K2TeIBr3 (Fmm2, #42) was studied in DFT (r2SCAN), where its mh* (harmonic average over directions) equals 2.273 mₑ, its polycrystalline shear modulus in the Voigt-Reuss-Hill approximation equals 5.54 GPa, its Hill Young's modulus EH equals 14.28 GPa, its excess enthalpy over a mechanical mixture of I4/mmm K2TeI4 and I4/mmm K2TeBr4 equals 4.427 meV atom⁻¹, its VRH Poisson's ratio equals 0.288 and its polycrystalline longitudinal elastic wave velocity vl equals 2.288 km/s.

CrPS3Te (C2/m, #12) was studied in DFT (LDA) (remark: doubtful), where its mh* (harmonic average over directions) equals 0.949 mₑ.

Within DFT-PBEsol, Pb3SSeTe (P21/m, #11) is found to have a mh* (harmonic average over directions) of 0.432 mₑ, a polycrystalline shear modulus in the Voigt-Reuss-Hill approximation of 14.88 GPa, a Hill Young's modulus EH of 32.49 GPa, a VRH Poisson's ratio of 0.091 and a polycrystalline longitudinal elastic wave velocity vl of 2.113 km/s.

HfLi2K2Se4 (C2/m, #12) was studied in DFT-PBEsol (remark: doubtful), where its mh* (harmonic average over directions) equals 0.501 mₑ.

Within MS2, B2Al3N5 (Imm2, #44) (remark: doubtful) is found to have a mh* (harmonic average over directions) of 0.806 mₑ.

NbTaY6O14 (C2, #5) was studied in OFR2, where its mh* (harmonic average over directions) equals 1.875 mₑ and its excess enthalpy over a mechanical mixture of C2221 Y3TaO7 and C2221 Y3NbO7 equals -0.009 meV atom⁻¹.

Within hybrid DFT (HSE06), Ga4ZnMnO8 (F-43m, #216) (remark: doubtful) is found to have a mh* (harmonic average over directions) of 2.935 mₑ.

Within DFT-PBEsol, BiLuO4 (P2/c, #13) (remark: doubtful) is found to have a mh* (harmonic average over directions) of 1.086 mₑ.

An isolated sheet of SnMgSi2O6 (R3, #146) (layer count 2) was studied in r²SCAN+rVV10 (remark: doubtful), where its mh* (harmonic average over directions) equals 8.252 mₑ.

Within r²SCAN+rVV10, Mg3Se2Te (Cc, #9) (remark: doubtful) is found to have a mh* (harmonic average over directions) of 0.925 mₑ.

An isolated sheet of 2H-SnS2 (1 layer thick) was studied in rev-vdW-DF2, where its mh* (harmonic average over directions) equals 0.469 mₑ.

GaSF (Pnnm, #58) was studied in r²SCAN+D3(BJ), where its mh* (harmonic average over directions) equals 1.103 mₑ.

Pb2SSe (Fmmm, #69) was studied in r²SCAN+rVV10 (remark: doubtful), where its mh* (harmonic average over directions) equals 0.139 mₑ.

A sheet of ZrSnS4 (C2/m) (1 layer) was studied in DFT (LDA), where its mh* (harmonic average over directions) equals 0.416 mₑ.

BiInPt2Ti2 (I-42d, #122) was studied in r²SCAN+SOC, where its mh* (harmonic average over directions) equals 0.715 mₑ.

Within r²SCAN+SOC, ZnBeTe2 (Cm, #8) is found to have a mh* (harmonic average over directions) of 0.265 mₑ.

Ba3AsPO2Se6 (P3m1, #156) was studied in DFT-PBEsol (remark: doubtful), where its mh* (harmonic average over directions) equals 0.577 mₑ.

VMnAl2 (F-43m) was studied in DFT (r2SCAN), where its mh* (harmonic average over directions) equals 0.511 mₑ.

A sheet of ZrTeS4 (P2/m) (1 layer) was studied in EV93 (remark: doubtful), where its mh* (harmonic average over directions) equals 0.340 mₑ.

HgPb2S2I2 (C2/m, #12) was studied in DFT (r2SCAN), where its mh* (harmonic average over directions) equals 3.443 mₑ.

Within hybrid DFT (HSE06), SrLi2PH (Cmcm, #63) is found to have a mh* (harmonic average over directions) of 0.440 mₑ.

Within hybrid DFT (HSE06), Zn3MgHg2Be6Te12 (Cm, #8) is found to have a mh* (harmonic average over directions) of 0.436 mₑ and an excess enthalpy over a mechanical mixture of P3m1 Be3HgZn2Te6 and P3m1 Be3HgMg2Te6 of 2.018 meV atom⁻¹.

Sn2CaRb2Se4 (C2/m, #12) was studied in BEEF-vdW (remark: doubtful), where its mh* (harmonic average over directions) equals 0.616 mₑ.

In2GaP2Sb (Imm2) was studied in mBEEF, where its mh* (harmonic average over directions) equals 0.119 mₑ.

Within vdW-DF2, Cu3La3Mg3As5P (P31m, #157) is found to have a mh* (harmonic average over directions) of 0.378 mₑ.

Al4N3P (Pm, #6) was studied in DFT (r2SCAN), where its mh* (harmonic average over directions) equals 0.394 mₑ.

A sheet of ZrSSe (Pmn21) (1 layer) was studied in rVV10, where its mh* (harmonic average over directions) equals 0.220 mₑ.

Within DFT-PBEsol, Sr4SbTe2Cl (I4/mmm, #139) is found to have a mh* (harmonic average over directions) of 0.409 mₑ, a polycrystalline shear modulus in the Voigt-Reuss-Hill approximation of 19.88 GPa, a Hill Young's modulus EH of 49.51 GPa, an elastic constant C11 of 84.66 GPa and an elastic constant C12 of 10.13 GPa.

Within WC, ZnMgGeSiAs4 (I-4, #82) is found to have a mh* (harmonic average over directions) of 0.143 mₑ and a frequency of the highest optical mode at Γ in the computed cell of 376.7 cm⁻¹.

Within DFT-PBEsol, MnMg2I3Br3 (P1, #1) (remark: doubtful) is found to have a mh* (harmonic average over directions) of 0.953 mₑ.

Within TM, Ca4H7F (P-43m, #215) is found to have a mh* (harmonic average over directions) of 0.391 mₑ, a median energy of optical transitions of 6.523 eV and an excess enthalpy over a mechanical mixture of Fm-3m CaF2 and Fm-3m CaH2 of -1.507 meV atom⁻¹.

Within DFT (LDA), Cd3ZnMg2Se4Te2 (Cm, #8) is found to have a mh* (harmonic average over directions) of 0.291 mₑ and an excess enthalpy over a mechanical mixture of Cmc21 MgZn2Se2Te and Cmc21 MgCd2Se2Te of -0.746 meV atom⁻¹.